Computed values

Gd2TaSnC2 (space group P63/mmc, No. 194) by r²SCAN => largest site-resolved magnetic moment 6.97 μ_B, magnetisation μ_0M 0.00 T, magnitude of the spin polarization at the Fermi level 0.00 %, energy change from FM to the most stable non-FM ordering -23 meV per magnetic atom
CaV7O8 (space group Fm-3m, No. 225) by r2SCAN+U => largest site-resolved magnetic moment 2.23 μ_B, magnetisation μ_0M 0.00 T, energy change from FM to the most stable non-FM ordering -268 meV per magnetic atom
BaW2O6 (space group C2/m, No. 12) by r2SCAN+U (remark: the magnetic order is undecided) => largest site-resolved magnetic moment 0.45 μ_B, magnetisation μ_0M 0.17 T, energy change from FM to the most stable non-FM ordering 0.0 meV per magnetic atom
FeCo2Pt6 (space group P-31m, No. 162) by r²SCAN => largest site-resolved magnetic moment 3.41 μ_B, magnetisation μ_0M 0.00 T, magnitude of the spin polarization at the Fermi level 0.00 %, energy change from FM to the most stable non-FM ordering -20 meV per magnetic atom
Mn4NiBi2 (space group I4/mcm, No. 140) by r²SCAN => largest site-resolved magnetic moment 3.82 μ_B, magnetisation μ_0M 1.38 T, magnitude of the spin polarization at the Fermi level 99 %, energy change from FM to the most stable non-FM ordering 58 meV per magnetic atom
BiIr2O6 (space group P-31m, No. 162) by r²SCAN => largest site-resolved magnetic moment 0.55 μ_B, magnetisation μ_0M 0.00 T, energy change from FM to the most stable non-FM ordering -24 meV per magnetic atom
CaNi3O6 (space group P63/m, No. 176) by r2SCAN+U+rVV10 => largest site-resolved magnetic moment 1.67 μ_B, magnetisation μ_0M 0.00 T, energy change from FM to the most stable non-FM ordering -4 meV per magnetic atom
Ca2MgFe(CO3)4 (space group P-1, No. 2) by r2SCAN+U (remark: the magnetic order is undecided) => largest site-resolved magnetic moment 3.50 μ_B, magnetisation μ_0M 0.22 T, energy change from FM to the most stable non-FM ordering 0.0 meV per magnetic atom
Mn3Ta8S16 (space group Pmna, No. 53) by r2SCAN+rVV10 (remark: the magnetic order is undecided) => largest site-resolved magnetic moment 4.14 μ_B, magnetisation μ_0M 0.33 T, magnitude of the spin polarization at the Fermi level 52 %, energy change from FM to the most stable non-FM ordering 4 meV per magnetic atom
KFeGe2SiO8 (space group P-1, No. 2) by r2SCAN+U => largest site-resolved magnetic moment 3.83 μ_B, magnetisation μ_0M 0.00 T, energy change from FM to the most stable non-FM ordering -6 meV per magnetic atom
Zn2VF6 (space group P42/mnm) by r2SCAN+U (remark: the magnetic order is undecided) => largest site-resolved magnetic moment 2.28 μ_B, magnetisation μ_0M 0.33 T, energy change from FM to the most stable non-FM ordering 0.0 meV per magnetic atom
LuV6S8 (space group P-3m1, No. 164) by r²SCAN (remark: the magnetic order is undecided) => largest site-resolved magnetic moment 2.23 μ_B, magnetisation μ_0M 0.22 T, energy change from FM to the most stable non-FM ordering -169 meV per magnetic atom
Ca3Co2Ge3O12 (space group Ia-3d, No. 230) by r2SCAN+U => largest site-resolved magnetic moment 3.07 μ_B, magnetisation μ_0M 0.00 T, energy change from FM to the most stable non-FM ordering -11 meV per magnetic atom
Mn3Fe9Sn8 (space group R-3m, No. 166) by r²SCAN (remark: the magnetic order is undecided) => largest site-resolved magnetic moment 3.52 μ_B, magnetisation μ_0M 1.11 T, magnitude of the spin polarization at the Fermi level 21 %, energy change from FM to the most stable non-FM ordering 1 meV per magnetic atom
TaFe2Co3Sb3 (space group Imm2) by r²SCAN => largest site-resolved magnetic moment 3.27 μ_B, magnetisation μ_0M 0.70 T, magnitude of the spin polarization at the Fermi level 100 %, energy change from FM to the most stable non-FM ordering 67 meV per magnetic atom
orthorhombic Cr3C2 by r²SCAN => largest site-resolved magnetic moment 1.64 μ_B, magnetisation μ_0M 0.00 T, magnitude of the spin polarization at the Fermi level 0.00 %, energy change from FM to the most stable non-FM ordering -50 meV per magnetic atom